Calculated properties

r2SCAN+rVV10 predicts that La₈Sb₃AsTe₄ in R3̄m, #166 has an optical dielectric constant (real part, 633 nm) of 8.5 and an optical dielectric constant (imaginary part, 633 nm) of 4.3.

DFT-r2SCAN gives LiAc4PtO8 in Cmmm an average Li Bader charge of 0.91 e, an average Pt Bader charge of 0.93 e, an average Ac Bader charge of 2.23 e and an average O Bader charge of -1.35 e.

DFT-r2SCAN gives BaGe₄O₉ in P321, #150 an electric field gradient (EFG) Vzz at barium nuclei of 15.8 ×10²¹ V/m², a η of the EFG at Ba of 0.61, a Ba quadrupolar coupling constant CQ (absolute value) of 89.9 MHz and a max. NQR freq. (Ba) of 47.6 MHz.

DFT-r2SCAN gives Y₂Zn₃ in Immm, #71 a Zn–Zn nearest-neighbor distance of 2.56 angstrom and an Y–Zn nearest-neighbor distance of 3.07 angstrom.

DFT-r2SCAN gives Hf2S in P-3m1 a ρλ figure of merit along the worst transport axis of 31.7 ×10⁻¹⁶ Ω m².

r2SCAN+U predicts that Cu₅Zn₄Te₃O₁₈ in C2/c, #15 has a per-atom electron population of the occupied Te(5p) states of 1.2, an occupied Te 5p band center relative to the valence band maximum of -6.04 eV, a per-atom electron population of the occupied O(2p) states of 5.2 and an occupied O 2p band center relative to the valence band maximum of -3.26 eV.

DFT-r2SCAN gives Pd₄Cu₇Au in P3̄m1, #164 a R at λ = 450 nm of 54 %, a R at λ = 550 nm of 62 %, a R at λ = 633 nm of 66 % and a R at λ = 650 nm of 66 %.

r2SCAN+rVV10 gives C₂H₁₂F₆N₂O₆P₂U₂ in P1̄, #2 a VBM offset between the two spin channels of 2.87 eV and a width of the fully spin-polarized energy window above the CBM of 0.95 eV.

DFT-r2SCAN predicts that YAgAu₃ in P2₁/m, #11 has an average Y Bader charge of 1.82 e, an average Ag Bader charge of -0.03 e and an average Au Bader charge of -0.60 e.

DFT-r2SCAN gives VCuZn₂ in P4/mmm, #123 an average Bader volume of V of 12.4 Å³, an average Bader volume of Cu of 12.6 Å³ and an average Bader volume of Zn of 13.9 Å³.

r2SCAN+rVV10 predicts that AlSe₂ in C2/m, #12 has an intralayer electron effective mass of 0.40 m_e, a DOS effective mass md* of the conduction band of 0.53 m_e, an electron effective density of states (Nc) at 300 K of 9.8e+18 cm⁻³, an energy distance from the lowest conduction band to the next of 1.09 eV, a valence-band hole effective mass of 0.54 m_e and an in-plane hole mass of 0.38 m_e.

DFT-r2SCAN predicts that Ba₃Cu₂O₅ in Immm, #71 has an average Bader volume of Ba of 23.0 Å³, an average Bader volume of Cu of 12.8 Å³ and an average Bader volume of O of 13.5 Å³.

DFT-r2SCAN predicts that Zr₂Mo₃Mn in R3̄m, #166 has a ρλ figure of merit along the worst transport axis of 33.7 ×10⁻¹⁶ Ω m².

DFT-r2SCAN gives CrFeCo₁₄ in P4/mmm, #123 an electric field gradient (EFG) Vzz at chromium nuclei of -0.18 ×10²¹ V/m², a η of the EFG at Cr of 0.00, a Cr quadrupolar coupling constant CQ (absolute value) of 0.651 MHz, a max. NQR freq. (Cr) of 0.326 MHz, an electric field gradient (EFG) Vzz at iron nuclei of 0.09 ×10²¹ V/m² and a η of the EFG at Fe of 0.00.

DFT-r2SCAN gives YAgZn₄ in P6/mmm, #191 an Y 4d projected DOS at the Fermi level (states/eV per Y atom) of 1.20, an Ag 4d projected DOS at the Fermi level (states/eV per Ag atom) of 0.045 and a Zn 3d projected DOS at the Fermi level (states/eV per Zn atom) of 0.009.

DFT-r2SCAN gives Sr₂Cu₄GaSn₃ in P4̄m2, #115 an electronic density of states N(EF) with SO coupling of 0.41 per eV per atom.